DFT (LDA) run on Hf4MoPd3 [P4/mmm], neutral Mo-on-Hf antisite (8-fold site), 32-atom cell finished: DOS near E_F (about ±0.4 eV) = 0.866 states/eV per atom